{"formula": "rhombohedral Ni3C", "case": "Ni-site Re, site fraction 1/24", "xc": "DFT-r2SCAN", "density of states within about 0.4 eV of the Fermi energy [states/eV per atom]": 0.575}
{"formula": "Au7Cu2", "sg": "P-62m", "case": "Hg substituting for Au (12-fold site), 1 in 21", "xc": "DFT-PBEsol", "density of states within about 0.4 eV of the Fermi energy [states/eV per atom]": 0.313}